Computed values

YTi2Pt2 (space group I4/mmm)
functional: r2SCAN meta-GGA
resistivity times mean free path along worst axis: 14.0 ×10⁻¹⁶ Ω m²

HfNbMnFe (space group F-43m)
functional: r2SCAN meta-GGA
electrons per atom (filled shells, Hf 5d): 3.1
band centre from the Fermi level (filled shells, Hf 5d): -2.52 eV
electrons per atom (filled shells, Nb 4d): 4.3
band centre from the Fermi level (filled shells, Nb 4d): -2.60 eV
electrons per atom (filled shells, Mn 3d): 6.0
band centre from the Fermi level (filled shells, Mn 3d): -1.58 eV